Computed values

Compound; Symmetry; System; Functional; Result; observed
Zr4Sb2O13; No. 15; -; r2SCAN meta-GGA; "density 6.08 g/cm³; energy above competing phases 19 meV/atom; cohesive energy 6.28 eV/atom"; -
MnNaSe2; No. 227; -; r2SCAN meta-GGA; net magnetic moment 1.0 μB/atom; -
TaAl2ZnS6; No. 166; -; r2SCAN+rVV10; "largest atomic moment 0.19 μB; magnetisation 0.02 T; size of the spin polarisation at Fermi level 4 %; lead of parallel spins over the best other order 4 meV per magnetic atom"; -
CoFe3Hf2; No. 194; -; revTPSS; formation energy -0.3 eV/atom; -
CaMg3Te4; R-3m; -; HSE06 hybrid DFT; "calculated least direct gap 2.25 eV; calculated band gap with spin-orbit coupling 1.23 eV"; -
Nb3N2; No. 12; -; DFT (PBEsol); formation energy -1.2 eV/atom; -
diiron arsenide; No. 38; -; r2SCAN meta-GGA; net magnetic moment 0.0 μB/atom; -
hexagonal BiPO4; P3121; (10-10) surface; r2SCAN meta-GGA; surface energy 0.6 J/m2; -
HfSr4SiO8; No. 65; -; r2SCAN meta-GGA; bulk modulus 142 GPa; -
Y2ZnTi2S7; C2/m; -; r2SCAN meta-GGA; formation energy -1.7 eV/atom; -
FeF3; Pnma; -; r2SCAN+U; formation energy -2.5 eV/atom; FeF3 (D0_12, R-3c): formation enthalpy -1041.8 kJ/mol (298 K)
MoFeMn2O6; No. 33; -; r2SCAN+U; density 5.09 g/cm³; -
Zn4Cr2Lu(112) slab; No. 139; -; r2SCAN meta-GGA; work function 4.1 eV; -
HfNbFe3Rh; R3m; -; r2SCAN meta-GGA; volume 15 Å³/atom; -
GaInMn3As4; No. 156; -; r2SCAN+rVV10; "density 5.47 g/cm³; energy above competing phases 175 meV/atom; cohesive energy 3.38 eV/atom; states at Fermi level 0.18 per eV per atom"; -
ZnMo2O7; C2; -; HSE06 hybrid DFT; calculated band gap 3.5 eV; -